{"compound": "FeF3", "space_group": "Pm-3m", "system": "+1.6% biaxial strain in the (001) plane", "method": "DFT-r2SCAN", "total magnetic moment per atom [μ_B/atom]": 1.25}
{"compound": "ThPt2Si2", "space_group": "I4/mmm, No. 139", "system": "-1.2% biaxial strain in the (100) plane", "method": "LAK", "density of states within about 0.2 eV of the Fermi energy [states/eV per atom]": 0.432}
{"compound": "α-lead(II) fluoride", "method": "DFT (LDA)", "hole effective mass (harmonic mean over directions) [mₑ]": 1.661}
{"compound": "Cr3Fe3Ga2", "space_group": "Amm2, No. 38", "method": "SevenNet-l3i5 (machine-learned potential)", "remark": "doubtful: it relaxed to a cell whose proportions differ from the given one's by over 8%", "average volume per atom [Å3/atom]": 12.0}
{"compound": "Ba2TaRuO6", "space_group": "P4/mmm, No. 123", "system": "-2% uniaxial strain along [100]", "method": "DFT-PBEsol", "total magnetic moment per atom [μ_B/atom]": 0.05}
{"compound": "NbTi3Si4", "space_group": "Pmmm, No. 47", "method": "DFT (LDA)", "D_calc [g/cm³]": 5.115, "average nearest-neighbour interatomic distance [Å]": 2.571, "unit cell dimension a [Å]": 3.524, "b-axis length [Å]": 4.262, "c [Å]": 7.540, "avg. NN distance at the Nb site (12 neighbors) [Å]": 2.743}
{"compound": "Al3NP2", "space_group": "P3m1, No. 156", "system": "+3% biaxial strain in the (0001) plane", "method": "SevenNet-l3i5+D3(BJ) (machine-learned potential)", "lowest optical phonon frequency at Γ (imaginary shown as negative) [cm⁻¹]": 86.54}
{"compound": "RhCuAl", "space_group": "P3m1, No. 156", "method": "PET-OMat-S (machine-learned potential)", "C44 [GPa]": 50.30, "Poisson's ratio νH in the Hill approximation": 0.322, "longitudinal wave speed cL in a polycrystal [km s⁻¹]": 5.388, "polycrystalline transverse sound velocity [km s⁻¹]": 2.760, "Debye characteristic temperature from elastic data [K]": 384.5}